Simulation summary

formula; space group; system; functional; remark; result
alpha-quartz silica; -; Re-for-Si substitution, charge -1, spin 2, about C2 symmetry, nucleus: O with 2 Si at 1.60 to 1.62 Å, 4.04 Å from the atom with the most spin, mean of 2 alike; HSE06; the ground state is unsure; "isotropic ¹⁷O hyperfine coupling a -0.86 MHz; axial ¹⁷O hyperfine coupling b (A∥ = a + 2b) -0.23 MHz; quadrupole coupling eQVzz/h of ¹⁷O -5.25 MHz; field-gradient asymmetry η 0.35; net spin on the atom (in its Voronoi cell) 0.003 electrons; net p spin on the atom (in its PAW sphere) 0.002 electrons"
wurtzite aluminum nitride; P6_3mc; complex of a H interstitial defect and a Ti-for-Al substitution, charge 0, atom: Ti with 1 H at 1.72 Å and 4 N at 1.94 to 2.05 Å, part of the defect; PBEsol ΔSCF on r2SCAN geometries; such values missed their lab check, which had only other elements; core-level Ti 2p binding-energy shift (relative to Ti on Al's site at charge +1) -0.80 eV
otherwise H-covered Si(110); -; "band of the bend of SiH bonded to three Si (mixed with the bend of SiH bonded to Ge and two Si; 4 modes per cell) at the reacting site after the step Cl* + H* → HCl(g) (at two bonded surface atoms (Si-Cl and Ge-H)), 1.3 nm² cell"; r2SCAN+rVV10; the product may have lower forms; "harmonic wavenumber (intensity-weighted mean) 625 cm-1; harmonic wavenumber with D in place of H 467 cm-1"
the reaction Ru(PhEt)(chd)* → Ru(cyclo[C(CHCH3)CHCHCHCHCH])(chd)* + H* on Ru(0001) precovered with 1.3 PhEt per nm²; -; 1.59 nm² cell, PhEt: ethylbenzene, chd: 1,3-cyclohexadiene; rev-vdW-DF2; "this method missed its lab check on clean surfaces' barriers; any barrier to entering the layer is left out"; energy of the transition state relative to the gas-phase reactant -0.90 eV
gas-phase dissociative electron attachment e⁻ + SiH3(tBu) → SiH2(tBu)⁻ + H; -; -; ωB97M-V//ωB97X-D3(BJ); not checked against measurements; thermochemical threshold energy at 0 K 2.57 eV
gaseous Rh(O2CH); -; name: (formato)rhodium; PBE0-D3(BJ)//ωB97X-D3(BJ); the singlet is spin-contaminated, so the true gap may differ much; electronic energy of the singlet relative to the triplet 0.31 eV
an O vacancy near the interface of amorphous Al2O3 on amorphous InGaZn4O7; -; 1.4 Å into the amorphous InGaZn4O7 from interface 2, total charge +2, reaction: H in the O vacancy + H on a nearby anion → the vacancy + H2; HISS; "one path at one site in one model; not checked against measurements"; "forward barrier 1.06 eV; reverse barrier 0.47 eV; reaction energy (final less initial state) 0.59 eV"
Mo(110), with half a layer of O in threefold hollows (2×1); -; "C atom (bonded to O and Mo; one of 5 alike) of intact adsorbed Mo(CO)6, coverage 0.89 per nm²"; r2SCAN on r2SCAN+rVV10 geometries; at best metastable, as a reacted form is lower; "Bader charge of C (ground state) 0.96 e; Bader charge of C (with the core hole, counting its charge) 0.34 e; adsorbate's gain of Bader electrons with the core hole (which overstates the charge transfer) 0.82; range of the initial-state C 1s shifts over the like atoms (highest less lowest) 0.43 eV"
(Zn, Hf)-codoped w-GaN with Zn on 16.7% and Hf on 16.7% of cation sites; -; fully relaxed Ga32Zn8Hf8N48 supercell, one special quasi-random structure; r2SCAN+rVV10; not checked against measurements; "lattice constant a 3.259 Å; lattice constant c 5.213 Å"
amorphous Al2O3 with 7.2 OH per nm²; -; full inhibitor layer of pyrrole (bound by pyrrole + OH* → C4H4N* + H2O), 1.11 nm² cell, 2.7 molecules per nm²; r2SCAN+rVV10; "one patch of a glass that a learned potential made; sensitive to the site; the slab has a lower form; this layer may not form"; "diameter of the widest opening once the most weakly held molecule is removed 5.8 Å; fraction of the surface covered by the molecules' van der Waals spheres 0.63; diameter of the widest opening 4.7 Å; mean height of the molecules' top atoms above the surface 2.5 Å"
hydroxylated monoclinic HfO2(-111) surface (2.3 terminal OH/nm², 2.3 bridging OH/nm²); -; "N atom (in C10H24MoN3; bonded to 2 C and Mo, and to Hf of the surface) of the adsorbed product of the step O-H* + Mo(NtBu)2(NMe2)2 → O-Mo(NtBu)2(NMe2)* + HNMe2, 0.76 nm⁻² coverage"; r2SCAN+rVV10; the product may have lower forms; "shortest bond length N-C 1.47 Å; longest bond length N-C 1.48 Å; bond length N-Mo 2.09 Å; bond length N-Hf (to the surface) 2.48 Å; height above the adsorbate-free surface's top heavy atom 0.7 Å"
low-density non-crystalline InGaZnO4 (mass density 5.53 g/cm³); -; "O atom (bonded to 3 In; 3.61 Å from the defect) at interstitial H (charge -1; as a hydroxyl; nearest metals Ga at 2.4 Å, Zn at 2.5 Å, Zn at 2.5 Å, Zn at 2.9 Å and Ga at 3.1 Å)"; LAK on r2SCAN geometries; "such values missed their lab check; a learned potential made the glass; it may ionize in a larger cell; metals trap two of the electrons, and in HSE06 such forms are almost never as stable as charge +1; includes a lasting rearrangement of the glass"; quadrupole coupling C_Q of ¹⁷O 3.37 MHz
gas-phase reaction SeH(NiPr2) → SeH + NiPr2; -; -; a collision-limit estimate on ωB97M-V//PBE0-D3(BJ); not checked against measurements; "log10 of an upper bound on the high-pressure rate constant in s⁻¹ (200 °C) -2.3; log10 of an upper bound on the high-pressure rate constant in s⁻¹ (300 °C) 1.3; log10 of an upper bound on the high-pressure rate constant in s⁻¹ (400 °C) 3.8"
SiI3OC(CH3)(CHC(CH3)(O)) adsorbed on Co/Si-terminated CoSi2(110); -; -; r2SCAN+rVV10//rev-vdW-DF2; "the same calculation in rev-vdW-DF2 missed its lab check on binding energies; a lower, chelated state may have been missed"; "harmonic free energy of adsorption at 10 Pa (200 °C) -0.96 eV; harmonic free energy of adsorption at 10 Pa (300 °C) -0.62 eV; harmonic free energy of adsorption at 10 Pa (400 °C) -0.28 eV"
an intermediate of the gas-phase silylation Pt(CH2CHCH2)2 + Si2H6 → Pt(CH2CHCH2)(SiH3) + SiH3CH2CHCH2; -; singlet, whose only reacting bonds are the old Pt-C and the new Pt-Si; ωB97X-D3(BJ); -; "Si-C distance (bond that the reaction forms) 3.19 Å; Si-C Mayer bond order (bond that the reaction forms) 0.11"
MoSi2 (molybdenum disilicide); I4/mmm; free-standing [110] NW (diameter 0.82 nm), 18 atoms/cell, cell formula Mo6Si12, 300 K, I ∥ wire axis, site-projected within atomic spheres; r2SCAN; "magnetic here, unlike the bulk, perhaps spuriously; functionals differ widely on its moments; its moments gain little, and may vanish with more k-points"; share of the ballistic conductance (on the undercoordinated atoms) 99.0 %
second intermediate in the cleavage of the Ge–Si bond of the SiGe cluster model GeH(SiH3)F-SiH3 by HF2⁻ in aqueous solution; -; "3 further explicit waters, etchant at 1 mol/L, associative path; at this point: with the bond broken and a new group on the center"; ωB97M-V/SMD//B3LYP-D4; -; "Ge-Si Wiberg bond order (bond to the leaving group) 0.03; intrinsic atomic orbital charge on the central Ge 1.10 e; intrinsic atomic orbital charge on the leaving Si -0.27 e"
hydroxylated m-ZrO2(-111) with 4.5 × 10¹⁴ bridging OH/cm²; -; reaction Hf(MeCp)2Me(OMe) → Hf(MeCp)2(OMe)* + Me* (Hf(MeCp)2Me(OMe) = methoxo(methyl)bis(methylcyclopentadienyl)hafnium), 1.33 nm² supercell; r2SCAN+rVV10; -; "Bader charge of the reacting Zr atom at the transition state 2.63 e; Bader charge of the reacting O atom at the transition state -1.30 e; Bader charge of the reacting Hf atom at the transition state 2.33 e; Bader charge of the reacting C atom at the transition state -0.56 e"
amorphous Hf2Si2O5N2; -; reaction Si-O + HF → Si-F + H-O of one molecule with one Si-O bond, at one 1.59 Å bond picked as typical, with the attacked Si bonded to 2 O and 2 N, and the leaving O to 1 Si and 1 Hf at an angle of 171° to the bond; PBE0-D3(BJ) on r2SCAN+rVV10 geometries; "barely checked against measurements; a learned potential made the glass; other bonds change too; probably about 0.2 eV too low, to judge by coupled cluster on molecules; the search is unsure in glasses with a metal; the attacked bond doesn't fully break"; transition-state energy (relative to the free gas and the empty glass) 0.65 eV
wurtzite gallium nitride; P6_3mc; Ce-for-Ga substitution; DD-RSH-CAM; not checked against measurements; "zero phonon line (hole capture at charge 0) 2.54 eV; relaxation energy (hole capture at charge 0) 0.81 eV; mean phonon energy (hole capture at charge 0) 78 meV; lower bound on the Huang Rhys factor (hole capture at charge 0) 10.3; classical barrier to nonradiative capture (hole capture at charge 0) 0.92 eV; emission peak if radiative (hole capture at charge 0) 1.73 eV"
PH3 adsorbed on β-Si3N4(0001) with 6.0 F and 6.0 NH per nm²; -; coverage 0.67 per nm², intact; rev-vdW-DF2//r2SCAN+rVV10; not checked against measurements; adsorption energy (negative if bound) -0.28 eV
β-silicon carbide; -; Hf-for-C substitution, charge state 0, optimized geometry with off-center Hf, similar to an interstitial-vacancy complex; r2SCAN; -; "distance from Hf to C (the 3 nearest C among the neighbors of Hf and of its starting site) 2.35 Å; stretching force constant between Hf and C (the 3 nearest C among the neighbors of Hf and of its starting site) 5.4 eV/Å²; distance from Hf to Si (the 3 nearest Si among the neighbors of Hf and of its starting site) 2.35 Å; stretching force constant between Hf and Si (the 3 nearest Si among the neighbors of Hf and of its starting site) 16.5 eV/Å²; distance from Hf to Si (the 4th nearest Si among the neighbors of Hf and of its starting site) 2.73 Å; stretching force constant between Hf and Si (the 4th nearest Si among the neighbors of Hf and of its starting site) 4.4 eV/Å²"
CCHCHCHC adsorbed on the Ni(111) surface; -; -; rev-vdW-DF2; -; "net Bader charge on the adsorbate -0.74 e; work function change on adsorption (one adsorbate per 0.85 nm²) -0.71 eV; highest harmonic wavenumber of the adsorbate 3078 cm-1"
amorphous Ga-Zn-O with Ga:Zn = 1:2; -; "Zn atom (neighbours O at 1.97, 2.00, 2.01 and 2.05 Å; H at 1.78 Å; nearest metal Zn at 2.62 Å; 1.78 Å from the defect) at interstitial H (charge 0; as H on metal; nearest metals Zn at 1.8 Å, Zn at 1.8 Å, Zn at 2.0 Å, Zn at 2.6 Å and Ga at 2.8 Å)"; LAK on r2SCAN geometries; "a learned potential made the glass; the structure isn't a minimum in HSE06; the isotropic part lacks core polarization; this form is never the stable one in HSE06"; "isotropic ⁶⁷Zn hyperfine coupling -43.3 MHz; principal ⁶⁷Zn hyperfine value (smallest in size) -33.7 MHz; principal ⁶⁷Zn hyperfine value (middle in size) -36.3 MHz; principal ⁶⁷Zn hyperfine value (largest in size) -59.8 MHz"
amorphous SiBCN with 8% H and one added Cu atom; -; charge state -1, averaged over the lowest-energy site in each cell; r2SCAN; "this method missed its lab check; the glass is a bond-switching model; the guest binds to a flaw of the glass in some cells"; distance from Cu to its nearest atom 1.93 Å
gas-phase abstraction Ru(EtCp)(dmpd) + CH3 → Ru(cyclo[C(CHCH3)CHCHCHCH])(dmpd) + CH4; -; dmpd: 2,4-dimethylpentadienyl; ωB97X-D3(BJ); -; "Hirshfeld charge on the Ru in the first product 0.34 e; C-H distance (new bond in the second product) 1.10 Å; C-H Mayer bond order (new bond in the second product) 1.00; Hirshfeld charge on the C in the second product -0.17 e"
gas-phase reaction MnF3 → MnF2 + F; -; -; a collision-limit estimate on ωB97M(2)//PBE0-D3(BJ); not checked against measurements; "log10 of an upper bound on the high-pressure rate constant in s⁻¹ (200 °C) -18.9; log10 of an upper bound on the high-pressure rate constant in s⁻¹ (300 °C) -12.8; log10 of an upper bound on the high-pressure rate constant in s⁻¹ (400 °C) -8.6"
amorphous 2:1:3 indium-gallium-zinc oxide; -; "O atom (bonded to 1 In and 3 Zn; 3.07 Å from the defect) at an O vacancy holding one H (charge -1; as H on metal; the missing O was bonded to 2 In, 1 Ga and 1 Zn; nearest metals In at 2.1 Å, Zn at 2.1 Å, Ga at 2.1 Å, In at 2.2 Å and Zn at 3.3 Å)"; r2SCAN; "not checked against measurements; a learned potential made the glass; metals trap two of the electrons, and in HSE06 such forms are almost never as stable as charge +1; includes a lasting rearrangement of the glass; without the cell's charged background, about 0.2 eV higher per unit of positive charge; with the core hole its sign may differ"; "initial-state O 1s binding-energy shift (relative to its element's mean in the defect-free film) 0.51 eV; initial-state O 1s binding-energy shift (relative to the same atom without the defect) 0.02 eV"
zinc-blende aluminum phosphide; -; Cl interstitial defect; DD-RSH-CAM; -; distance from the Cl atom to its nearest neighbour, Al (charge +1) 2.17 Å
first transition state (TS1) for H2F3⁻ attack on Si(OSiH3)2(OH)-OSiH3 (a cluster representing SiO2) leading to Si–O bond rupture in water; -; "3 further explicit waters, etchant at 1 mol/L, associative path; at this point: Si-F forms and 2 H transfers"; ωB97M-V/SMD//B3LYP-D4; -; "Si-O Wiberg bond order (bond to the leaving group) 0.60; intrinsic atomic orbital charge on the central Si 1.89 e; intrinsic atomic orbital charge on the leaving O -1.01 e; Si-F Wiberg bond order (forming bond) 0.24"
the gas-phase dissociative ionization e⁻ + HfMe(NMe2) → Hf(NMe2)⁺ + CH3 + 2 e⁻; -; -; PBE0-D3(BJ)//ωB97X-D3(BJ); "not checked against measurements; the spin-orbit correction may lower a closed shell slightly too much"; thermochemical threshold energy at 0 K 8.87 eV
amorphous 3:1:2 indium-gallium-zinc oxide; -; "Zn atom (bonded to 3 O; to 4 O without the defect; 3.76 Å from the defect) at interstitial H (charge -1; as a hydroxyl; nearest metals Ga at 2.3 Å, In at 2.7 Å, In at 2.7 Å, Zn at 3.1 Å and In at 3.2 Å)"; HSE06 on r2SCAN geometries; "such values missed their lab check; a learned potential made the glass; metals trap two of the electrons, and in HSE06 such forms are almost never as stable as charge +1; includes a lasting rearrangement of the glass"; quadrupole coupling C_Q of ⁶⁷Zn 15.8 MHz